{"compound": "gas-phase protolysis Ni(tmeda)Cl2 + N2H4 → Ni(NH2NH)(tmeda)Cl + HCl", "system": "tmeda: tetramethylethylenediamine", "method": "ωB97X-D3(BJ)", "remark": "a ground state's spin is unsure", "ΔS_r(T = 298 K, P = 1 bar) [J/(mol K)]": -20.3, "change in zero-point energy on reaction [kJ/mol]": -15.7}
{"compound": "gas-phase ligand exchange Ni(CH2CHCH2)Cp + AlCl3 → Ni(CH2CHCH2)Cl + AlCpCl2", "method": "ωB97X-D3(BJ)", "ΔS_r(T = 298 K, P = 1 bar) [J/(mol K)]": 35.3, "change in zero-point energy on reaction [kJ/mol]": 0.2}
{"compound": "SiH2(CH3)2 + SiH2 → CH3SiH(CH3)SiH3 (insertion, gas phase)", "method": "ωB97X-D3(BJ)", "ΔS_r(T = 298 K, P = 1 bar) [J/(mol K)]": -141.4, "change in zero-point energy on reaction [kJ/mol]": 14.0}
{"compound": "gas-phase ligand exchange Ni(acac)2 + AlCl3 → Ni(acac)Cl + Al(acac)Cl2", "system": "acac: acetylacetonate", "method": "ωB97X-D3(BJ)", "remark": "a ground state's spin is unsure", "ΔS_r(T = 298 K, P = 1 bar) [J/(mol K)]": 6.1, "change in zero-point energy on reaction [kJ/mol]": 2.3}
{"compound": "abstraction TaF5(g) + SiH3(g) → TaF4(g) + SiH3F(g)", "method": "ωB97X-D3(BJ)", "ΔS_r(T = 298 K, P = 1 bar) [J/(mol K)]": 12.1, "change in zero-point energy on reaction [kJ/mol]": 8.4}
{"compound": "homogeneous gas reaction in which ZrCl4 and AlH3 swap ligands to yield ZrHCl3 and AlH2Cl", "method": "ωB97X-D3(BJ)", "ΔS_r(T = 298 K, P = 1 bar) [J/(mol K)]": 27.7, "change in zero-point energy on reaction [kJ/mol]": 2.2}
{"compound": "reaction of TaI5 with HCl to form TaClI4 and HI in the gas phase", "method": "ωB97X-D3(BJ)", "ΔS_r(T = 298 K, P = 1 bar) [J/(mol K)]": 11.0, "change in zero-point energy on reaction [kJ/mol]": -1.9}
{"compound": "homogeneous gas reaction in which Ga(C2H5)3 and AlCl3 swap ligands to yield Ga(C2H5)2Cl and Al(C2H5)Cl2", "method": "ωB97X-D3(BJ)", "ΔS_r(T = 298 K, P = 1 bar) [J/(mol K)]": 17.1, "change in zero-point energy on reaction [kJ/mol]": 1.9}
{"compound": "gas-phase ligand exchange Pt(CH3)3Cp + AlH3 → PtH(CH3)2Cp + AlH2(CH3)", "method": "ωB97X-D3(BJ)", "ΔS_r(T = 298 K, P = 1 bar) [J/(mol K)]": 21.7, "change in zero-point energy on reaction [kJ/mol]": 3.0}
{"compound": "vapor-phase oxidative addition (OA) step RhCl(PF3)2 + HI → RhHClI(PF3)2", "method": "ωB97X-D3(BJ)", "ΔS_r(T = 298 K, P = 1 bar) [J/(mol K)]": -150.8, "change in zero-point energy on reaction [kJ/mol]": 9.7}
{"compound": "gas-phase reaction MoOF4 + HOSiH2OSiH2OH → MoO(OSiH2OSiH2OH)F3 + HF", "system": "second reactant: a molecular model of a pair of neighbouring silanols; surface modeled: silica", "method": "ωB97X-D3(BJ)", "remark": "the new group bends back onto the metal, which a surface may not allow", "ΔS_r(T = 298 K, P = 1 bar) [J/(mol K)]": -49.9, "change in zero-point energy on reaction [kJ/mol]": -3.5}
{"compound": "gas-phase reaction Hf(N(CH3)2)4 + cyclo[CH2SiH2CH2SiH2] → Hf(CH2SiH2CH2SiH2N(CH3)2)(N(CH3)2)3", "system": "second reactant: a molecular model of a carbosilane ring of two Si; surface modeled: a low-k organosilicate", "method": "ωB97X-D3(BJ)", "remark": "the new group bends back onto the metal, which a surface may not allow", "ΔS_r(T = 298 K, P = 1 bar) [J/(mol K)]": -213.6, "change in zero-point energy on reaction [kJ/mol]": 12.6}
{"compound": "the gas-phase oxidative addition RhCl(PF3)2 + SiH2Cl2 → RhH(SiHCl2)Cl(PF3)2", "method": "ωB97X-D3(BJ)", "ΔS_r(T = 298 K, P = 1 bar) [J/(mol K)]": -171.8, "change in zero-point energy on reaction [kJ/mol]": 2.5}
{"compound": "the gas-phase ligand exchange TaCl5 + AlH3 → TaHCl4 + AlH2Cl", "method": "ωB97X-D3(BJ)", "ΔS_r(T = 298 K, P = 1 bar) [J/(mol K)]": 28.4, "change in zero-point energy on reaction [kJ/mol]": 6.3}
{"compound": "the gas-phase addition MoO2Br2 + HI → MoO(OH)Br2I", "method": "ωB97X-D3(BJ)", "ΔS_r(T = 298 K, P = 1 bar) [J/(mol K)]": -137.0, "change in zero-point energy on reaction [kJ/mol]": 14.8}
{"compound": "the gas-phase oxidative addition W(CO)5 + HI → WHI(CO)5", "method": "ωB97X-D3(BJ)", "ΔS_r(T = 298 K, P = 1 bar) [J/(mol K)]": -140.3, "change in zero-point energy on reaction [kJ/mol]": 7.7}